First-principles data

formula & system & method & remark & result \\
\hline
Ru(0001) (clean surface) & isopropoxodimethylaluminium adsorbed, A = 1.01 nm² per cell & transition-state theory on r²SCAN+rVV10 & - & Arrhenius desorption activation energy of the intact molecule at 250 °C 2.56 eV; log10 of the pre-exponential factor for molecular desorption in s⁻¹ at 250 °C 20.0; log10 of the rate constant for non-dissociative desorption in s⁻¹ at 150 °C -10.5; log10 of the rate constant for non-dissociative desorption in s⁻¹ at 250 °C -4.7; log10 of the rate constant for non-dissociative desorption in s⁻¹ at 350 °C -0.7; log10 of the rate constant for non-dissociative desorption in s⁻¹ at 450 °C 2.1 \\
W(110) (clean surface) & butylamine adsorbed, A = 1.13 nm² per cell & transition-state theory on optB88-vdW//r²SCAN+rVV10 & not checked against measurements & Arrhenius desorption activation energy of the intact molecule at 250 °C 1.56 eV; log10 of the rate constant for non-dissociative desorption in s⁻¹ at 150 °C -0.6; log10 of the rate constant for non-dissociative desorption in s⁻¹ at 250 °C 3.0; log10 of the rate constant for non-dissociative desorption in s⁻¹ at 350 °C 5.4; log10 of the rate constant for non-dissociative desorption in s⁻¹ at 450 °C 7.1 \\
bare TiN(100) & bis(cyclopentadienyl)ruthenium adsorbed on a full inhibitor layer of acetic acid (bound by AcOH → C2H3O2* + ½ H2; 5.6 per nm²), less one molecule per cell,, 1.78 nm² cell & transition-state theory on rev-vdW-DF2//r²SCAN+rVV10 & not checked against measurements; with estimated vibrations & Arrhenius desorption activation energy of the intact molecule at 250 °C 0.81 eV; log10 of the rate constant for non-dissociative desorption in s⁻¹ at 150 °C 6.7; log10 of the rate constant for non-dissociative desorption in s⁻¹ at 250 °C 8.5; log10 of the rate constant for non-dissociative desorption in s⁻¹ at 350 °C 9.8 \\
amorphous Al$_{2}$O$_{3}$ with 7.2 OH per 100 Å² of surface & Mo(CO)6 adsorbed on a full inhibitor layer of isopropanol (bound by iPrOH + OH* → C3H7O* + H2O; 3.6 per nm²), less one molecule per cell,, A = 1.11 nm² per cell & transition-state theory on r²SCAN+rVV10 & not checked against measurements; one patch of a glass that a learned potential made; the slab has a lower form; with estimated vibrations & Arrhenius desorption activation energy of the intact molecule at 250 °C 0.58 eV; log10 of the pre-exponential factor for molecular desorption in s⁻¹ at 250 °C 16.4; log10 of the rate constant for non-dissociative desorption in s⁻¹ at 150 °C 9.4; log10 of the rate constant for non-dissociative desorption in s⁻¹ at 250 °C 10.8; log10 of the rate constant for non-dissociative desorption in s⁻¹ at 350 °C 11.7 \\
amorphous SiO2 with 4.1 OH per nm² & (benzene)(1,3-cyclohexadiene)ruthenium adsorbed on a full inhibitor layer of (dimethylamino)trimethylsilane (bound by SiMe3(NMe2) + H* → SiC3H9* + C2H7N; 2.8 per nm²), 1.45 nm² cell & transition-state theory on HSE06-D3(BJ)//r²SCAN+rVV10 & not checked against measurements; one patch of a glass that a learned potential made; the slab has a lower form; with estimated vibrations & Arrhenius desorption activation energy of the intact molecule at 250 °C 0.57 eV; log10 of the rate constant for non-dissociative desorption in s⁻¹ at 150 °C 11.1; log10 of the rate constant for non-dissociative desorption in s⁻¹ at 250 °C 12.5 \\
amorphous Si$_{3}$N$_{4}$ with surface densities of 4.3 NH$_{2}$ and 4.3 NH per nm² & MoO2Cl2 adsorbed on a full inhibitor layer of butylamine (bound by BuNH2 → C4H11N*; 1.7 per nm²), less one molecule per cell,, A = 1.16 nm² per cell & transition-state theory on rev-vdW-DF2//r²SCAN+rVV10 & not checked against measurements; one patch of a glass that a learned potential made; the slab has a lower form; with estimated vibrations & Arrhenius desorption activation energy of the intact molecule at 400 °C 1.34 eV; log10 of the rate constant for non-dissociative desorption in s⁻¹ at 250 °C 4.4; log10 of the rate constant for non-dissociative desorption in s⁻¹ at 400 °C 7.3; log10 of the rate constant for non-dissociative desorption in s⁻¹ at 550 °C 9.1 \\
amorphous HfO$_{2}$ with 6.7 OH per 100 Å² of surface & H2O adsorbed on a full inhibitor layer of (dimethylamino)trimethylsilane (bound by SiMe3(NMe2) + H* → SiC3H9* + C2H7N; 2.5 per nm²), A = 1.19 nm² per cell & transition-state theory on HSE06-D3(BJ)//r²SCAN+rVV10 & r2SCAN+rVV10 missed its lab check on layers' densities and losses; one patch of a glass that a learned potential made & Arrhenius desorption activation energy of the intact molecule at 250 °C 0.77 eV; log10 of the rate constant for non-dissociative desorption in s⁻¹ at 150 °C 7.3; log10 of the rate constant for non-dissociative desorption in s⁻¹ at 250 °C 9.1; log10 of the rate constant for non-dissociative desorption in s⁻¹ at 350 °C 10.3; log10 of the rate constant for non-dissociative desorption in s⁻¹ at 450 °C 11.1 \\
bare Co(0001) & Hf(NO3)4 adsorbed, 0.84 nm² cell & transition-state theory on optB88-vdW//r²SCAN+rVV10 & not checked against measurements; a lower, reacted state exists & Arrhenius desorption activation energy of the intact molecule at 250 °C 2.31 eV; log10 of the rate constant for non-dissociative desorption in s⁻¹ at 150 °C -8.0; log10 of the rate constant for non-dissociative desorption in s⁻¹ at 250 °C -2.7; log10 of the rate constant for non-dissociative desorption in s⁻¹ at 350 °C 0.8; log10 of the rate constant for non-dissociative desorption in s⁻¹ at 450 °C 3.4 \\
Mo(110) (clean surface) & bis(acetylacetonato)dioxomolybdenum adsorbed on a full inhibitor layer of bis(dimethylamino)dimethylsilane (bound by SiMe2(NMe2)2 → SiC6H17N2* + ½ H2; 2.0 per nm²), less one molecule per cell,, A = 1.54 nm² per cell & transition-state theory on rev-vdW-DF2//r²SCAN+rVV10 & not checked against measurements; with estimated vibrations & Arrhenius desorption activation energy of the intact molecule at 250 °C 5.15 eV; log10 of the rate constant for non-dissociative desorption in s⁻¹ at 150 °C -39.2; log10 of the rate constant for non-dissociative desorption in s⁻¹ at 250 °C -27.4; log10 of the rate constant for non-dissociative desorption in s⁻¹ at 350 °C -19.5 \\
Cu(111) (clean surface) & tetrakis(dimethylamido)hafnium adsorbed on a full inhibitor layer of 1-hexyne (bound by BuCCH → C6H9* + ½ H2; 6.1 per nm²), less one molecule per cell,, A = 1.48 nm² per cell & transition-state theory on optB88-vdW//r²SCAN+rVV10 & not checked against measurements; the reference layer relaxed to a lower form; with estimated vibrations & Arrhenius desorption activation energy of the intact molecule at 250 °C 0.98 eV; log10 of the rate constant for non-dissociative desorption in s⁻¹ at 150 °C 7.4; log10 of the rate constant for non-dissociative desorption in s⁻¹ at 250 °C 9.6; log10 of the rate constant for non-dissociative desorption in s⁻¹ at 350 °C 11.1 \\